At the r²SCAN on r²SCAN+rVV10 geometries level, a surface N atom (bonded to H, and to C of the adsorbate; accepting 2 H bonds from N; 2.0 Å above the adsorbate-free surface's top heavy atom) beside reacted CO2 (turned into CHNO2 (with NH from the slab, on Ti)) on TiN(111), with a full layer of NH in the places of the next N (coverage 1.08 per nm²) (remark: an idealized termination; other products may be lower) shows a ground-state QTAIM charge of N of -1.36 e.
At the r²SCAN on r²SCAN+rVV10 geometries level, an N atom (in H3N2; bonded to 2 H and N, and to Al of the surface; donating an H bond to N) of the adsorbed product of the step N2H4 → NHNH2* + H* (N2H4 dissociates at a bond to H) on clean AlN(10-10) surface (coverage 1.08 per nm²) (remark: the product may have lower forms) shows a ground-state QTAIM charge of N of -1.03 e, a Bader charge on N in the core-hole state, including the charge of the hole of -1.09 e and a screening electrons gained by the adsorbate with the core hole (Bader count, which overstates charge transfer) of 0.22.
At the r²SCAN on r²SCAN+rVV10 geometries level, an N atom (bonded to 2 C and Hf, and to Si of the surface) of intact adsorbed Hf(NEtMe)4 on F/a-SiO2 at 4.1 F atoms nm⁻² (coverage 0.69 per nm²) (remark: one small patch, and a learned potential made the glass; the surface is metastable, as it has a lower form) shows a ground-state QTAIM charge of N of -1.45 e, a Bader charge on N in the core-hole state, including the charge of the hole of -1.29 e and a screening electrons gained by the adsorbate with the core hole (Bader count, which overstates charge transfer) of 0.15.
At the r²SCAN on r²SCAN+rVV10 geometries level, an N atom (bonded to N) of intact adsorbed N2O on surface-hydroxylated m-HfO2(001) (7.6 OH_br/nm²) (coverage 0.95 per nm²) shows a ground-state QTAIM charge of N of 0.47 e.